Computed values

Within harmonic transition-state theory on r2SCAN+rVV10//rev-vdW-DF2, the dissociation of adsorbed MoO2Br2 into adsorbed MoOBr2 and O on Cl-covered, Si-terminated tetragonal MoSi2(112) (8.1 Cl nm⁻²) (cell cross-section 1.24 nm^2) (remark: the same calculation in rev-vdW-DF2 missed its lab check on clean surfaces' barriers; the layer has a lower arrangement that the search missed; the surface itself rearranges; the layer rearranges into a higher form than its reference, and a lower one may exist; may include a further rebuilding of the surface; any barrier to entering the layer is left out; may be too fast, as any rise to the separated fragments isn't counted) is found to have a log10 of the reactive uptake coefficient at 300 °C, excluding site blocking by the layer of 0.0. Within BEEF-vdW on rev-vdW-DF2 geometries, an ordered monolayer of the amine C10H6F17N (R-NH2 → RNH2*, R = 1H,1H,2H,2H-perfluorodecyl) on bare θ-TaN(0001), Ta termination (remark: this kind of calculation missed its lab check) is found to have a molecular areal density of lowest energy per molecule (candidates 2.69, 3.36 and 3.84) of 3.36 molecules/nm².